We ran r²SCAN on ReSrO₃ (C2/m) and found that its nearest-neighbour Re–O distance is 1.84 angstrom and its nearest-neighbour Sr–O distance is 2.58 angstrom.

We ran r²SCAN+U on Ni2Mn3V(PO4)6 (P1) and found that its n-type DOS effective mass is 1.6 m_0, its electron effective density of states (Nc) at room temperature is 5.2e+19 cm^-3, its energy distance to the next-lowest conduction band with the same spin orientation is 0.23 eV, its spin splitting between the conduction band edges is 0.47 eV, its hole effective mass is 8.6 m_0 and its hole density-of-states effective mass is 7.0 m_0.

When Au₆BaSb₄ (P-6) is calculated with r²SCAN, the ΔEf is -0.25 eV/atom.

When CuAsO₄ (C2/c) is calculated with r²SCAN, the ΔE(VB1–VB2) is 0.00 eV.

When Tl3YSc2Se6 (C2/m) is calculated with r²SCAN+rVV10, the cell volume per atom is 26.6 Å^3/atom.

We ran r²SCAN on GaInZnSc (Pmmm) and found that its DOS(EF) is 0.29 per eV per atom.

We ran r²SCAN on CrPrB₄ (Pbam) and found that its ΔEf is -0.52 eV/atom.

When HfCaSb (P4/nmm) is calculated with r²SCAN+rVV10, the number of electrons in occupied 5d states per Hf atom is 3.3, the occupied Hf 5d band center relative to the Fermi level is -1.48 eV, the number of electrons in occupied 5s states per Sb atom is 1.6, the occupied Sb 5s band center relative to the Fermi level is -9.89 eV, the number of electrons in occupied 5p states per Sb atom is 4.3 and the occupied Sb 5p band center relative to the Fermi level is -3.10 eV.